First-principles data

3C-silicon carbide, Al_C, charge state +1, 2 unpaired electrons, free-carrier scattering neglected, defect concentration 1 × 10²⁰ cm⁻³; r²SCAN + T-matrix and Boltzmann transport (remark: this method missed its lab check on dopants that give free carriers; leaves out scattering by the defect's spin or reorientation; rough, as its electronic state depends on the k-points); mean phonon-defect scattering rate at 2 THz (mass perturbation only): 0.019 ns⁻¹; mean phonon-defect scattering rate at 3 THz (mass perturbation only): 0.10 ns⁻¹; mean phonon-defect scattering rate at 4 THz (mass perturbation only): 0.38 ns⁻¹; mean phonon-defect scattering rate at 6 THz (mass perturbation only): 2.7 ns⁻¹; mean phonon-defect scattering rate at 8 THz (mass perturbation only): 15 ns⁻¹; mean phonon-defect scattering rate at 12 THz (mass perturbation only): 11 ns⁻¹